Computed values

1. reaction Ru(tmm)(CO)3* → Ru(tmm)(CO)2* + CO* on Ru(10-15) precovered with 11.8 H per nm², 1.69 nm² cell, tmm: trimethylenemethane: optB88-vdW//rev-vdW-DF2 (remark: the same calculation in rev-vdW-DF2 missed its lab check on clean surfaces' barriers; the clean surface's value is doubtful; the top lies below the separated reactants or products) energy of the transition state less that on the clean surface, both relative to the gas 1.32 eV
2. the reaction CuCl* + H* → Cu* + HCl* on Al-terminated θ-CuAl2(001) precovered with 19.2 H per nm², 1.46 nm² cell: optB88-vdW//rev-vdW-DF2 (remark: the same calculation in rev-vdW-DF2 missed its lab check on clean surfaces' barriers; the surface itself rearranges; the layer rearranges into a higher form than its reference, and a lower one may exist; the clean surface's value is doubtful) energy of the transition state less that on the clean surface, both relative to the gas 0.41 eV